DFT results

crystal & symmetry & method & mean imaginary part of the interband dielectric function from 800 to 2500 nm \\
\hline
La₃ZnAl₃Ge₂ & P6̄2m & DFT (r2SCAN) & 33 \\
TlCu₆S₄ & I4/mmm & DFT (r2SCAN) & 5.5 \\
MgCo4Sn6 & I-42m & DFT (r2SCAN) & 15 \\
HoPdSn & Pnma & DFT (r2SCAN) & 19 \\
TiRhSi & Pnma & DFT (r2SCAN) & 30 \\
SrRh2IrGa4 & R-3m & DFT (r2SCAN) & 25 \\
MnCoAl₂ & I4/mmm & DFT (r2SCAN) & 24 \\
ThMn₂Ge₂ & I4/mmm & DFT (r2SCAN) & 28 \\
La₂ScNiIr₂Sn₃ & Amm2 & DFT (r2SCAN) & 30 \\
La₃SnS₂ & Immm & r²SCAN+rVV10 & 9.7 \\
SrAu₃Ge & I4mm & DFT (r2SCAN) & 27 \\
TiNbAl₂ & I4̄m2 & DFT (r2SCAN) & 30 \\